Computed values

reaction Ru(EtCp)* + H* → Ru* + EtCpH* on Al/Ru-terminated RuAl(110), EtCpH: 1-ethylcyclopentadiene; rev-vdW-DF2 (remark: DFT didn't follow the whole path); d$_{TS}$(Ru-C), breaking bond 2.29 angstrom; d$_{TS}$(C-H), forming bond 1.41 angstrom; absolute value of the transition-state imaginary frequency, frozen slab 729 cm^-1; net atomic Bader charges summed over the adsorbate in the transition state -0.93 e; change in forward activation energy on including zero-point energy -0.08 eV
the reaction Ru(CH2CHCHCH2)(PhEt)* → Ru(CH2CHCHCH2)* + PhEt* on Ru(0001) precovered with 7.5 H per nm², 1.59 nm² cell, PhEt: ethylbenzene; rev-vdW-DF2; d$_{TS}$(Ru-C), breaking bond 2.95 angstrom; absolute value of the transition-state imaginary frequency, frozen slab 64 cm^-1